Calculations on monoclinic RbHBrI (No. 6) with r²SCAN yield a mean distance from the Rb site to its 10 nearest neighbours of 3.908 Å.